Task: estimate the hybrid DFT (HSE06) result for the vacancy-B pair (Vac_Ge–B_Ge) in germanium (spin magnetic moments of 1 and 0 μB in charge states 0 and -1, respectively) (remark: the spin is unsure; the pair isn't bound at some charges).
Answer: ε(0/-) − Ev 0.15 eV and Ec − ε(0/-) 0.64 eV

Task: estimate the DFT (r2SCAN) result for Fe on Ga's site next to P on N's site in wurtzite GaN (space group P63mc) (in its lowest form at each charge) (remark: not checked against measurements).
Answer: ε(+/0) − Ev 0.76 eV, ∂(ε(+1/0) − E_VBM)/∂P 9 meV/GPa and d[EC − ε(+1/0)]/dP 26 meV/GPa

Task: estimate the hybrid DFT (HSE06) result for a substitutional Rh impurity at the Ti site in rhombohedral barium titanate (remark: less sure for a partly filled d or f shell; the carriers may be the host's own; a charge may not be stable; the host's gap is unsure).
Answer: ε(2-/3-) − Ev 3.56 eV and Ec − ε(2-/3-) 0.60 eV

Task: estimate the rev-vdW-DF2 result for the Ti adatom on freestanding monolayer 2H-MoS2 under 2% biaxial tensile strain (remark: such values missed their lab check).
Answer: ε(2+/+) − Ev -0.14 eV, Ec − ε(2+/+) 1.45 eV, position of the +2/+1 defect transition level relative to E_vac -6.20 eV, ε(+/0) − Ev -0.06 eV, Ec − ε(+/0) 1.37 eV and position of the +1/0 defect transition level relative to E_vac -6.12 eV

Q: What does r2SCAN+rVV10+SOC give for an adatom of Ni on free-standing monolayer SnS (puckered) (remark: the same atoms are lower as another defect; such values missed their lab check)?
A: The ε(+/0) − Ev is 0.50 eV, the Ec − ε(+/0) is 1.29 eV and the position of the +1/0 defect transition level relative to E_vac is -4.47 eV.

Q: What does DFT (r2SCAN) give for the Y-C pair (Y_Al–C_N) in aluminum nitride (most favourable atomic arrangement for each defect charge) (remark: the pair may not be bound; not checked against measurements)?
A: The ε(0/-) − Ev is 1.99 eV, the ∂(ε(0/-1) − E_VBM)/∂P is 4 meV/GPa and the d[EC − ε(0/-1)]/dP is 38 meV/GPa.

Q: What does HSE06 on r2SCAN geometries give for a single interstitial Co atom in a-Nb2O5 (ground-state site in each structural model, averaged over models) (remark: not checked against measurements; a learned potential made the glass)?
A: The ε(3+/2+) − Ev is 1.50 eV.

Task: estimate the hybrid DFT (HSE06) result for a substitutional I impurity at the Se site in antimonselite (antimony selenide) (Wyckoff position 4c, coordinated by 3 Sb at an average distance of 2.76 Å) (remark: a lower state may be missing; this method missed its lab check).
Answer: ε(+/-) − Ev 1.23 eV and Ec − ε(+/-) 0.21 eV

Task: estimate the DFT (r2SCAN) result for the vacancy-C pair (Vac_O–C_O) in alpha-alumina (total magnetic moment 0 μB for q = +2 and 1 μB for q = +1, metastable configuration at q = +2) (remark: this method missed its lab check).
Answer: ε(2+/+) − Ev 1.69 eV and Ec − ε(2+/+) 5.46 eV

Task: estimate the r2SCAN with HSE06 band edges result for interstitial Pd in InAlP2 (space group P-4m2) (remark: a lower state may be missing; less sure for a partly filled d or f shell).
Answer: ε(+/0) − Ev 0.22 eV and Ec − ε(+/0) 2.05 eV

Task: estimate the r2SCAN+rVV10 result for the Mo interstitial embedded within the layer of free-standing monolayer MoSi2N4 (remark: such values missed their lab check).
Answer: ε(2+/+) − Ev -0.40 eV, Ec − ε(2+/+) 2.31 eV and position of the +2/+1 defect transition level relative to E_vac -5.88 eV

Task: estimate the HISS result for the vacancy-Sn pair (Vac_O–Sn_Ga) in monoclinic gallium oxide (occupying the Ga(6 O, mean 2.00 Å) and O(4 Ga, mean 2.01 Å) sites, net magnetization 1 μB in charge state +2 and 0 μB in charge state +1, metastable configuration in charge states +2 and +1) (remark: one charge is never the lowest (negative U); the pair isn't bound at some charges; this method missed its lab check).
Answer: ε(2+/+) − Ev 3.21 eV and Ec − ε(2+/+) 2.18 eV